DFT results

Within HSE06, a Mo-on-As substitution (Mo$_{As}$) in Cd$_3$(AsO$_4$)$_2$ (P2$_1$/c) (4e site (0.39, 0.09, 0.19)) is found to have a transition level above valence band (+1/0) of 3.47 eV and a transition level below conduction band (+1/0) of 0.04 eV.

Within HSE06, a N-on-O substitution (N$_{O}$) in alpha-Bi$_2$Ti$_4$O$_{11}$ (site (0.18, 0.26, 0.72), multiplicity 8, Wyckoff letter f) is found to have a transition level above valence band (+3/+2) of 1.41 eV and a transition level below conduction band (+3/+2) of 2.18 eV.

Within DD-RSH-CAM, an I-on-Te substitution (I$_{Te}$) in Sb$_2$Te$_3$ (C2/m) (4i position, fractional coordinates 0.43, 0, 0.14) is found to have a transition level above valence band (+1/0) of 0.39 eV and a transition level below conduction band (+1/0) of 0.00 eV.

A La-on-Ba substitution (La$_{Ba}$) in Ba$_2$BiInS$_5$ (Cmc2$_1$) (Wyckoff site 4a, x = 0, y = 0.13, z = 0.37) was studied in HSE06, where its transition level above valence band (+1/0) equals 2.27 eV and its transition level below conduction band (+1/0) equals 0.00 eV.

N on O's site in BaSbO2Cl (Cmcm) was studied in r2SCAN with HSE06 band edges (remark: further charges may be stable), where its transition level above valence band (0/-1) equals 1.57 eV and its transition level below conduction band (0/-1) equals 2.41 eV.

The Si–vacancy complex (Si$_{Hf}$–Va$_{Hf}$) in HfSiO$_4$ (I4$_1$/amd) was studied in HSE06 (remark: the host may rearrange around Si_Hf–v_Hf(+1)), where its transition level above valence band (+1/0) equals 0.89 eV and its transition level below conduction band (+1/0) equals 6.35 eV.

Within HSE06, interstitial O next to interstitial O in 4H-SiC (P63mc) is found to have a transition level above valence band (0/-2) of 2.37 eV and a transition level below conduction band (0/-2) of 0.77 eV.

Within r2SCAN+rVV10 with HSE06 band edges, a H interstitial defect (H$_{i}$) in Al$_4$SnSe$_7$ (Pc) is found to have a transition level above valence band (+1/-1) of 1.62 eV and a transition level below conduction band (+1/-1) of 1.59 eV.

A Ga-on-Zr substitution (Ga$_{Zr}$) in monoclinic ZrO$_2$ (P2$_1$/c) was studied in PBE0 (remark: the host may rearrange around Ga_Zr(+1)), where its transition level above valence band (+1/0) equals 0.86 eV.

A native Se interstitial (Se$_{i}$) in chalcopyrite AgGaSe$_2$ was studied in r2SCAN+rVV10 with HSE06 band edges, where its transition level above valence band (+1/0) equals 0.32 eV and its transition level below conduction band (+1/0) equals 1.12 eV.

Within HSE06, an O-on-I substitution (O$_{I}$) in PbIBr (Pnma) (remark: further charges may be stable) is found to have a transition level above valence band (0/-1) of 0.50 eV and a transition level below conduction band (0/-1) of 2.76 eV.

A vacant Cu site (Va$_{Cu}$) in SrCuSF (P4/nmm) was studied in HSE06, where its transition level above valence band (0/-1) equals 0.14 eV and its transition level below conduction band (0/-1) equals 2.73 eV.

Within r2SCAN, O vacancy in rutile GeO2 (P42/mnm) is found to have a transition level above valence band (+2/0) of 1.64 eV.

Antisite Cu on the Th sublattice (Cu$_{Th}$) in TlCuThSe$_3$ (Cmcm) was studied in r2SCAN+rVV10 with HSE06 band edges (remark: further charges may be stable), where its transition level above valence band (+1/-1) equals 0.23 eV, its transition level below conduction band (+1/-1) equals 2.03 eV, its transition level above valence band (-1/-2) equals 0.80 eV, its transition level below conduction band (-1/-2) equals 1.46 eV, its transition level above valence band (-2/-3) equals 0.85 eV and its transition level below conduction band (-2/-3) equals 1.41 eV.

Within HSE06, a N-on-O substitution (N$_{O}$) in Ba$_3$In$_2$O$_6$ (I4/mmm) (at (x, y, z) = (0, 0.5, 0.08), Wyckoff 8g) is found to have a transition level above valence band (+1/0) of 0.57 eV, a transition level below conduction band (+1/0) of 1.52 eV, a transition level above valence band (0/-1) of 1.97 eV and a transition level below conduction band (0/-1) of 0.13 eV.

Within HSE06, S vacancy in AgInSeS (Cc) is found to have a transition level above valence band (+2/0) of 0.42 eV and a transition level below conduction band (+2/0) of 0.80 eV.

A Li-on-Cd substitution (Li$_{Cd}$) in Cu$_2$CdSnSe$_3$S (Cm) was studied in r2SCAN with HSE06 band edges, where its transition level above valence band (0/-1) equals 0.04 eV and its transition level below conduction band (0/-1) equals 0.70 eV.

Within r2SCAN with HSE06 band edges, a native O interstitial (O$_{i}$) in K$_2$TeO$_3$ (P$\bar{3}$) (remark: further charges may be stable) is found to have a transition level above valence band (-1/-2) of 3.67 eV and a transition level below conduction band (-1/-2) of 1.09 eV.

Within r2SCAN with HSE06 band edges, a S-on-F substitution (S$_{F}$) in BaSr$_2$F$_6$ (I4/mmm) (Wyckoff position 4d (0, 0.5, 0.25)) (remark: further charges may be stable) is found to have a transition level above valence band (0/-1) of 4.83 eV and a transition level below conduction band (0/-1) of 3.84 eV.

Within r2SCAN with HSE06 band edges, an O-on-F substitution (O$_{F}$) in BaZrF$_6$ (Cmme) (on the 8m position with fractional coordinates 0, 0.07, 0.16) (remark: further charges may be stable) is found to have a transition level above valence band (+3/+1) of 1.33 eV, a transition level below conduction band (+3/+1) of 7.38 eV, a transition level above valence band (+1/0) of 2.36 eV, a transition level below conduction band (+1/0) of 6.35 eV, a transition level above valence band (0/-1) of 3.56 eV and a transition level below conduction band (0/-1) of 5.15 eV.

Si on O's site in cubic Sc2O3 (Ia-3) was studied in HSE06 (remark: further charges may be stable), where its transition level above valence band (+4/+3) equals 3.69 eV, its transition level below conduction band (+4/+3) equals 2.03 eV, its transition level above valence band (+3/0) equals 3.83 eV, its transition level below conduction band (+3/0) equals 1.89 eV, its transition level above valence band (0/-1) equals 4.87 eV and its transition level below conduction band (0/-1) equals 0.84 eV.

Within HSE06, a vacant vanadium site (Va$_{V}$) in Ta$_9$VO$_{25}$ (I$\bar{4}$) (remark: further charges may be stable) is found to have a transition level above valence band (-1/-5) of 2.51 eV and a transition level below conduction band (-1/-5) of 1.54 eV.

Within r2SCAN with HSE06 band edges, a N-on-O substitution (N$_{O}$) in Sr$_2$Bi$_2$O$_2$Se$_3$ (C2/m) is found to have a transition level above valence band (+3/0) of 0.01 eV, a transition level below conduction band (+3/0) of 1.69 eV, a transition level above valence band (0/-1) of 0.32 eV and a transition level below conduction band (0/-1) of 1.37 eV.

A vacant Te site (Va$_{Te}$) in SbAsTeSe$_2$ (R3m) was studied in r2SCAN+rVV10 with HSE06 band edges (remark: further charges may be stable), where its transition level above valence band (+2/0) equals 0.40 eV and its transition level below conduction band (+2/0) equals 0.08 eV.